First-principles data

Q: What does PBEsol on HSE06 geometries give for a nitrogen-site vacancy neighboring a gallium-site vacancy in GaN (charge -1, spin 1/2, about C1 symmetry, nucleus: Ga with 4 N at 1.85 to 1.98 Å, 3.87 Å from the atom with the most spin)?
A: The ⁶⁹Ga quadrupolar coupling constant C_Q is -25.7 MHz and the spin density integrated over the atom's Voronoi cell is 0.000 electrons.

Task: estimate the DD-PBE0 on HSE06 geometries result for a vacancy of Ga in β-Ga2O3 (C2/m) (charge -2, spin 1/2, on the Ga site with 4 O at a mean 1.84 Å, about Cs symmetry, nucleus: Ga with 6 O at 1.91 to 2.11 Å, 1.98 Å from the atom with the most spin, mean of 2 alike) (remark: the state is in doubt).
Answer: ⁶⁹Ga quadrupolar coupling constant C_Q 11.8 MHz and spin density integrated over the atom's Voronoi cell -0.007 electrons